First-principles data

formula	symmetry	theory	result
Mn3Ni12In	P4/mmm	r2SCAN	field gradient Vzz (In) 1.10 ×10²¹ V/m²; field gradient's asymmetry (In) 0.00; quadrupole coupling size (In) 20.5 MHz; highest NQR line (In) 3.41 MHz
Ba2AcPaAs4	P2/m, monoclinic	r2SCAN+rVV10	field gradient Vzz (Ac) 12.1 ×10²¹ V/m²; field gradient's asymmetry (Ac) 0.68
Ni8Zn2As	Immm, orthorhombic	r2SCAN	field gradient Vzz (Zn) -0.81 ×10²¹ V/m²; field gradient's asymmetry (Zn) 0.58; quadrupole coupling size (Zn) 2.38 MHz; highest NQR line (Zn) 0.675 MHz; field gradient Vzz (As) 10.5 ×10²¹ V/m²; field gradient's asymmetry (As) 0.01
ZrNbMo2	P4/mmm, tetragonal	r2SCAN	field gradient Vzz (Zr) -1.72 ×10²¹ V/m²; field gradient's asymmetry (Zr) 0.00; quadrupole coupling size (Zr) 7.33 MHz; highest NQR line (Zr) 2.20 MHz; field gradient Vzz (Nb) 0.81 ×10²¹ V/m²; field gradient's asymmetry (Nb) 0.00
La6Si2AsTe3	C2/m	r2SCAN+rVV10	field gradient Vzz (Si) 0.40 ×10²¹ V/m²; field gradient's asymmetry (Si) 0.01; field gradient Vzz (As) 1.32 ×10²¹ V/m²; field gradient's asymmetry (As) 0.62; quadrupole coupling size (As) 9.95 MHz; highest NQR line (As) 5.28 MHz
MgAu4	Imma, orthorhombic	r2SCAN	field gradient Vzz (Mg) 0.87 ×10²¹ V/m²; field gradient's asymmetry (Mg) 0.04; quadrupole coupling size (Mg) 4.20 MHz; highest NQR line (Mg) 1.26 MHz
Ba2Ni2Sb2N	C2/m, monoclinic	r2SCAN	field gradient Vzz (Ba) 4.60 ×10²¹ V/m²; field gradient's asymmetry (Ba) 0.85; quadrupole coupling size (Ba) 26.3 MHz; highest NQR line (Ba) 14.6 MHz; field gradient Vzz (Ni) 1.72 ×10²¹ V/m²; field gradient's asymmetry (Ni) 0.30
CsNa2Fe3(P2O7)2Cl	C2/c, monoclinic	r2SCAN+U	field gradient Vzz (Cs) 8.97 ×10²¹ V/m²; field gradient's asymmetry (Cs) 0.33; quadrupole coupling size (Cs) 0.744 MHz; highest NQR line (Cs) 0.158 MHz; field gradient Vzz (Na) -0.82 ×10²¹ V/m²; field gradient's asymmetry (Na) 0.38
C4H12Cl2CoN20	P4nc	r2SCAN+rVV10	field gradient Vzz (Co) -4.60 ×10²¹ V/m²; field gradient's asymmetry (Co) 0.00; quadrupole coupling size (Co) 46.7 MHz; highest NQR line (Co) 10.0 MHz; field gradient Vzz (C) 1.22 ×10²¹ V/m²; field gradient's asymmetry (C) 0.95
La8Ge5S	I-4, tetragonal	r2SCAN	field gradient Vzz (S) 2.59 ×10²¹ V/m²; field gradient's asymmetry (S) 0.00; quadrupole coupling size (S) 4.35 MHz; highest NQR line (S) 2.17 MHz
CaCo2B2	Fddd, orthorhombic	r2SCAN	field gradient Vzz (Ca) 2.69 ×10²¹ V/m²; field gradient's asymmetry (Ca) 0.06; quadrupole coupling size (Ca) 2.66 MHz; highest NQR line (Ca) 0.569 MHz; field gradient Vzz (Co) -2.28 ×10²¹ V/m²; field gradient's asymmetry (Co) 0.61
TlBaI3	R-3, rhombohedral	r2SCAN+rVV10	field gradient Vzz (I) -6.36 ×10²¹ V/m²; field gradient's asymmetry (I) 0.32; quadrupole coupling size (I) 106 MHz; highest NQR line (I) 31.1 MHz
PtIn2Bi2Se2	C2/m	r2SCAN+rVV10	field gradient Vzz (In) -17.4 ×10²¹ V/m²; field gradient's asymmetry (In) 0.04; quadrupole coupling size (In) 326 MHz; highest NQR line (In) 54.3 MHz; field gradient Vzz (Bi) -36.6 ×10²¹ V/m²; field gradient's asymmetry (Bi) 0.82
Nb2F13	P-1, triclinic	r2SCAN+rVV10	field gradient Vzz (Nb) 12.3 ×10²¹ V/m²; field gradient's asymmetry (Nb) 0.86; quadrupole coupling size (Nb) 94.8 MHz; highest NQR line (Nb) 14.8 MHz
BaAgW2O8	P-1	r2SCAN	field gradient Vzz (W) -16.4 ×10²¹ V/m²; field gradient's asymmetry (W) 0.75
BiCdO2Br	P21/m	r2SCAN+rVV10	field gradient Vzz (Br) 14.4 ×10²¹ V/m²; field gradient's asymmetry (Br) 0.10; quadrupole coupling size (Br) 107 MHz; highest NQR line (Br) 53.8 MHz